Within r2SCAN, Ta2O5 (C2/m) is found to have a Ta–O nearest-neighbor distance of 1.86 Å. CdZnSeS (P3m1) was studied in r2SCAN, where its Zn–S nearest-neighbor distance equals 2.33 Å, its Zn–Se nearest-neighbor distance equals 2.48 Å and its Cd–S nearest-neighbor distance equals 2.53 Å. PrBr3 (P63/m) was studied in r2SCAN+rVV10, where its Pr–Br nearest-neighbor distance equals 3.07 Å. Within r2SCAN, MgZn2As2 (P-3m1) is found to have a Zn–As nearest-neighbor distance of 2.50 Å and a Mg–As nearest-neighbor distance of 2.83 Å.